First-principles data

| Crystal | Symmetry | Case | Method | Remark | Result |
|---|---|---|---|---|---|
| ordered In₀.₂₅Al₀.₇₅P | No. 215 | Siᵢ center, ordered compound, μi set to the pure elements | DFT-HSE06 | a lower state may be missing; the guest may have taken a host atom's site; not checked against measurements | defect formation energy of the +4 charge state for EF at the valence band edge 0.17 eV; defect formation energy of the 0 charge state for EF at the valence band edge 3.92 eV |
| ordered Ga₀.₂₅Al₀.₇₅P | No. 215 | Wᵢ center, chemically ordered alloy, growth conditions giving the lowest formation energy, Δμ(W) = 0 eV with respect to elemental W | r2SCAN with HSE06 band edges | a lower state may be missing; the defect may not keep this charge in a larger cell; an unsure finite-size correction; not checked against measurements | defect formation energy of the +4 charge state for EF at the valence band edge 3.08 eV |
| Ga3AlP4 | P-43m | Cu on Ga's site, an ordered alloy, in the growth that favours it most, with chemical potentials relative to the elements of -0.08 eV for Cu and -0.84 eV for Ga | r2SCAN with HSE06 band edges | the defect may not keep this charge in a larger cell; not checked against measurements | defect formation energy of the +1 charge state for EF at the valence band edge 2.01 eV |
| ordered Mg₀.₇₅Cd₀.₂₅Te | No. 215 | Cᵢ center, chemically ordered alloy, growth conditions giving the lowest formation energy, Δμ(C) = 0 eV with respect to elemental C | r2SCAN+rVV10 with HSE06 band edges | a lower state may be missing; an unsure finite-size correction; not checked against measurements | defect formation energy of the +4 charge state for EF at the valence band edge 4.44 eV; defect formation energy of the +3 charge state for EF at the valence band edge 4.07 eV |